Compound & Space group & Method & Remark & Result \\
\hline
TaNb4Fe4P4 & I4/m & r2SCAN & - & maximum local magnetic moment 2.34 Bohr magnetons; J$_s$ 0.00 T; modulus of the electron spin polarization P(E$_F$) 0.00 %; magnetic energy difference ΔE = E$_{other}$ − E$_{FM}$ (lowest-energy other order) -32 meV per magnetic atom \\
tetragonal Al$_4$Fe$_3$Li & I4/mmm & PBEsol & - & maximum local magnetic moment 0.74 Bohr magnetons; J$_s$ 0.08 T; modulus of the electron spin polarization P(E$_F$) 52 % \\
orthorhombic GeIr$_2$O$_7$ & C222$_1$ & r2SCAN+rVV10 & the magnetic order is undecided & maximum local magnetic moment 0.27 Bohr magnetons; J$_s$ 0.07 T; modulus of the electron spin polarization P(E$_F$) 11 %; magnetic energy difference ΔE = E$_{other}$ − E$_{FM}$ (lowest-energy other order) -1 meV per magnetic atom \\
MgNb2Si & P4bm & r2SCAN & the magnetic order is undecided & maximum local magnetic moment 0.27 Bohr magnetons; J$_s$ 0.02 T; modulus of the electron spin polarization P(E$_F$) 9 %; magnetic energy difference ΔE = E$_{other}$ − E$_{FM}$ (lowest-energy other order) 0.0 meV per magnetic atom \\